DFT results

According to DFT-r2SCAN, the (111) surface of LiAl2H7 (C2/c) has a surface energy of 0.52 J/m².

At the DFT-r2SCAN level, Fe3ScIr2O9 (P6_3/mcm) shows a density of 7.44 g/cm³, an energy above competing phases of 135 meV/atom and a cohesive energy of 5.49 eV/atom.

At the r²SCAN+rVV10 level, FeP3N6 (Ibam) shows a net magnetic moment of 0.50 μB per atom.

At the r²SCAN+rVV10 level, CsHgBr3 (R-3c) shows a formation energy of -1.17 eV per atom.